First-principles data

formula; symmetry; case; functional; remark; surface energy [J/m²]
NiAs-type AuSn; -; (10-12) face; RPBE; -; 0.41
Sr4Ca11CrO16; I4/mmm; (001) face; DFT (r2SCAN); may be polar; 0.62